{"compound": "free-standing fluorite (Fm-3m) CeO2(110) slab with 8 cation layers", "system": "HF uptake: 4 per 42 Å² per face", "method": "r²SCAN+rVV10", "remark": "not checked against measurements", "bulk-referenced out-of-plane strain between cation planes 1 and 2 (labeled from the surface, two-face average) [%]": 2.0, "bulk-referenced out-of-plane strain between cation planes 2 and 3 (labeled from the surface, two-face average) [%]": -1.2, "bulk-referenced out-of-plane strain between cation planes 3 and 4 (labeled from the surface, two-face average) [%]": 0.7, "bulk-referenced out-of-plane strain between cation planes 4 and 5 (labeled from the surface, two-face average) [%]": -0.5}
{"compound": "a free-standing (001) film of 3 cation layers cut from monoclinic (P21/c) Hf0.5Zr0.5O2", "system": "Hf and Zr in alternate planes, bare", "method": "r²SCAN+rVV10", "remark": "this method missed its lab check; it may have no barrier to the lower form; only metastable", "cation interlayer relaxation Δd_1,2 vs. bulk (counted from the higher-E_vac surface) [%]": 1.8, "cation interlayer relaxation Δd_2,3 vs. bulk (counted from the higher-E_vac surface) [%]": 0.9}
{"compound": "freestanding (110)-oriented rutile GeO2 (P42/mnm) film 3 cation layers thick", "system": "bare surfaces", "method": "r²SCAN+rVV10", "remark": "this method missed its lab check", "bulk-referenced out-of-plane strain between cation planes 1 and 2 (labeled from the surface, two-face average) [%]": 0.8}
{"compound": "unsupported (001) nanosheet comprising 6 cationic layers of orthorhombic Pca21-ZrO2", "system": "[001] polar axis, 1×2 in-plane cell, 3 F⁻ per 53 Å² cell added to the positive side, each paired with one F replacing O on the negative side", "method": "r²SCAN+rVV10", "remark": "not checked against measurements", "(d_1,2 − d_bulk)/d_bulk for cation planes numbered from the +P face [%]": -0.2, "(d_2,3 − d_bulk)/d_bulk for cation planes numbered from the +P face [%]": 0.1, "(d_3,4 − d_bulk)/d_bulk for cation planes numbered from the +P face [%]": 0.1, "(d_4,5 − d_bulk)/d_bulk for cation planes numbered from the +P face [%]": 0.5, "(d_5,6 − d_bulk)/d_bulk for cation planes numbered from the +P face [%]": 0.4}